Crystal; Symmetry; System; Functional; Remark; Result
zinc indium gallium oxide ZnInGaO₄; R3m; fluorine atom occupying an oxygen lattice site, on the 3a site with 1 Ga + 3 Zn neighbours at a mean 1.98 Å; DD-RSH-CAM; -; "distance from the F atom to its nearest neighbour, Zn (charge +1) 2.11 Å; displacement of the F atom from the lattice site (charge +1) 0.15 Å"
amorphous HfO₂ surface bearing 6.7 OH groups per nm²; -; "reaction O-H* + Hf(MeCp)2Me(OMe) → O-Hf(MeCp)2(OMe)* + CH4 (Hf(MeCp)2Me(OMe) = methoxo(methyl)bis(methylcyclopentadienyl)hafnium) at a full inhibitor layer of butanethiol (bound by BuSH + OH* → C4H9S* + H2O; 3.3 per nm²), less one molecule per cell,, 1.19 nm² cell"; r2SCAN+rVV10; one patch of a glass that a learned potential made; "Bader charge of the reacting O atom at the transition state -1.29 e; Bader charge of the reacting H atom at the transition state 0.50 e; Bader charge of the reacting Hf atom at the transition state 2.35 e; Bader charge of the reacting C atom at the transition state -0.44 e"
a-InGaZnO (In:Ga:Zn = 1:3:2); -; "Ga atom (bonded to 4 O; 3.43 Å from the defect) at an O vacancy (charge +2; the missing O was bonded to 1 In, 1 Ga and 1 Zn; nearest metals Zn at 2.4 Å, In at 2.9 Å, Ga at 3.2 Å, Ga at 3.3 Å and Ga at 3.4 Å)"; DFT-r2SCAN; "such values missed their lab check; a learned potential made the glass"; "quadrupole coupling C_Q of ⁷¹Ga -13.5 MHz; field-gradient asymmetry η 0.30"
monolayer h-BN; -; etch step ClF3(g) → ClF2 (near the surface, with no covalent bond to it) + F (on 1 B), where the ClF2 is held as an anion (ClF3 breaking its Cl-F bond), 1.35 nm² cell; transition-state theory on r2SCAN+rVV10; "not checked against measurements; a spin crossing wasn't calculated"; "log10 of the rate of crossing the barrier in s⁻¹ (from the gas at 1 Torr, per free site, 25 °C) -3.7; log10 of the rate of crossing the barrier in s⁻¹ (from the gas at 1 Torr, per free site, 250 °C) -1.2; log10 of the rate of crossing the barrier in s⁻¹ (from the gas at 1 Torr, per free site, 600 °C) 0.4; log10 of the rate constant of crossing the barrier in s⁻¹ (from the adsorbed state, 25 °C) 1.0; log10 of the rate constant of crossing the barrier in s⁻¹ (from the adsorbed state, 250 °C) 6.2; log10 of the rate constant of crossing the barrier in s⁻¹ (from the adsorbed state, 600 °C) 8.9"
hawleyite (CdS); -; arsenic atom occupying a sulfur lattice site, with the pure elements as reservoirs; r2SCAN with HSE06 band edges + a polaron self-interaction correction; not checked against measurements; "formation energy with Fermi level in mid gap 2.50 eV; most stable charge with Fermi level in mid gap 0.00 e"
gaseous Ni(CO)3(NMe3); -; name: tricarbonyl(trimethylamine)nickel; ωB97M-V//ωB97X-D3(BJ); -; change in the cation's energy on relaxing from the neutral's geometry -0.62 eV
wurtzite GaN with Y on 16.7% of the cation sites; -; (0001) film at +2% biaxial strain, one quasi-random Ga40Y8N48 cell; r2SCAN+rVV10; -; "density 5.753 g/cm³; effective polar phonon frequency (perpendicular to c) 493 cm-1; effective polar phonon frequency (along c) 436 cm-1"
an isolated pair of neutral Ca and Ag atoms; -; lowest electronic state found, classical scattering by the repulsive part of the potential, by centre-of-mass energy; scalar-relativistic r2SCAN; not checked against measurements; "momentum-transfer cross section (at 100 eV) 4.06 Å²; momentum-transfer cross section (at 300 eV) 2.49 Å²; momentum-transfer cross section (at 1000 eV) 1.36 Å²; momentum-transfer cross section (at 3000 eV) 0.683 Å²"
α-cristobalite SiO2(101) with 4.9 single silanols per nm²; -; "reaction O-AlMeCl* + H2O → O-AlCl(OH)* + CH4 (co-reactant's ligand exchange; following O-H* + AlMe2Cl → O-AlMeCl* + CH4; the grafted Al is bonded to one O and one OH of the surface), 1.63 nm² cell"; r2SCAN+rVV10; -; lower bound on the transition state's imaginary frequency 1070 cm-1
Ga₂O₃ (amorphous); -; "O atom (bonded to 4 Ga; 2.38 Å from the defect) at an O vacancy holding two H (charge +2; as one H on metal and a hydroxyl; the missing O was bonded to 3 Ga; nearest metals Ga at 1.8 Å, Ga at 1.9 Å, Ga at 2.2 Å, Ga at 2.8 Å and Ga at 2.9 Å)"; DFT-r2SCAN; "such values missed their lab check; a learned potential made the glass"; "quadrupole coupling C_Q of ¹⁷O 3.78 MHz; field-gradient asymmetry η 0.35"
(2×1)-reconstructed Si(100) surface with each dimer capped by one OH and one H and all OH on the same side of the row; -; band of the umbrella of CH3 bonded to Si (3 modes per cell) at the reacting site after the step O-H* + SiMe3(NMe2) → O-SiMe3* + HNMe2, 1.2 nm² cell; DFT-PBEsol; "not checked against measurements; the product may have lower forms"; infrared intensity (per cell, field normal to the surface) 21 km/mol
gas-phase reaction InH2(NiPr2) → InH3 + iPrN=CMe2; -; -; r2SCAN-D4//PBE0-D3(BJ); not checked against measurements; activation enthalpy at 298 K (one step) 104.1 kJ/mol
clean (0001)-oriented α-Al₂O₃ surface; -; "C atom (in CH3Cl2Si; bonded to 3 H and Si) of reacted SiMeCl3 (split into CH3Cl2Si (on Al and O) and Cl (on Al)), coverage 0.73 per nm²"; HSE06 ΔSCF on r2SCAN+rVV10 geometries; "its lab check passed, but had no case like this; other products may be lower"; core-level C 1s binding energy (from the vacuum level of the adsorbate-free surface, calibrated to one measured line) 289.03 eV
gaseous GaCl(OiPr)⁻; -; singlet, anion of: chloro(isopropoxo)gallium; ωB97X-D3(BJ); -; zero-point energy 2.676 eV
cleavage of the Ge–H bond in the Ge(SiH₃)₃–H cluster model of SiGe by HF₂⁻ in aqueous solution; -; 3 further explicit waters, etchant at 1 mol/L, direct path with no adduct; PBE0-D3(BJ)/SMD//B3LYP-D4; this method missed its lab check; "Gibbs energy of the reactant complex relative to the separated reactants (25 °C) 31.5 kJ/mol; Gibbs energy of the transition state relative to the separated reactants (Ge-F forms, Ge-H breaks and H transfer, 25 °C) 141.8 kJ/mol; Gibbs energy of the product complex relative to the separated reactants (25 °C) 44.4 kJ/mol"
amorphous phase of Al₂SiO₅; -; one H2 molecule, at one cell's bottleneck, in a ring of 2 Al, 3 Si and 5 O atoms, centred 1.64 Å from the nearest atom of the undisturbed glass, closest contact H to O 2.00 Å, at the transition state; r2SCAN+rVV10; a learned potential made the glass; "Bader charge of the molecule -0.01 e; bond length in the molecule 0.733 Å; largest displacement of an atom of the glass 0.50 Å; strain energy of the glass 0.43 eV"